DFT results

With DFT-HSE06, we obtain for Na5MoO4N (Cmcm) a calculated band gap of 4.10 eV. With DFT-HSE06, we obtain for C17H12Cl2N2O2Pb (P-1) a calculated band gap of 3.54 eV. Calculations on Ca6Cu2Au (#71) with DFT-r2SCAN yield a calculated band gap of 0.00 eV. Calculations on UTa2O8 (#12) with DFT-HSE06 yield a calculated band gap of 4.02 eV. Calculations on Na2ReF6 (#136) with DFT-HSE06 yield a calculated band gap of 4.05 eV. With DFT-r2SCAN, we obtain for La3Ir3Zn2 (Cmcm) a calculated band gap of 0.00 eV. Calculations on Na2WO4 (Fd-3m) with DFT-HSE06 yield a calculated band gap of 6.76 eV. Calculations on MgMn2Pd3 (#10) with DFT-r2SCAN yield a calculated band gap of 0.00 eV. With DFT-HSE06, we obtain for C36H30I2P2Pd (#2) a calculated band gap of 2.90 eV. With DFT-HSE06, we obtain for Cs2SnSeS2 (#12) a calculated band gap of 3.10 eV. Calculations on Li3CuI4 (#121) with r2SCAN+rVV10 yield a calculated band gap of 3.37 eV. Calculations on SrAgP (#187) with DFT-HSE06 yield a calculated band gap of 0.00 eV. Calculations on SrLaAlS4 (#11) with DFT-HSE06 yield a calculated band gap of 2.63 eV. Calculations on BaAg2GeSe3S (#8) with DFT-HSE06 yield a calculated band gap of 1.05 eV. Calculations on CaLa7Sc8O24 (Pm) with DFT-HSE06 yield a calculated band gap of 0.00 eV. Calculations on RbGaUCl6 (P-31c) with DFT-HSE06 yield a calculated band gap of 3.02 eV. With DFT-r2SCAN, we obtain for Ca2Ag2Zn (#127) a calculated band gap of 0.00 eV. Calculations on AcGaHfO5 (#15) with DFT-r2SCAN yield a calculated band gap of 4.54 eV. Calculations on Dy2O2(SO4) (C2/c) with GW (G0W0@r2SCAN) (remark: 4f levels left out) yield a calculated band gap of 8.19 eV. Calculations on PbCoRuO6 (#149) with r2SCAN+U yield a calculated band gap of 0.00 eV. Calculations on Au3Ga2Bi2 (#12) with DFT-r2SCAN yield a calculated band gap of 0.00 eV. Calculations on La9CSb5O4 (P4/n) with r2SCAN+rVV10 yield a calculated band gap of 0.00 eV. Calculations on Sr2Au4Zn3Ge (#115) with DFT-r2SCAN yield a calculated band gap of 0.00 eV. Calculations on RaBrCl (Pnma) with DFT-HSE06 yield a calculated band gap of 5.79 eV.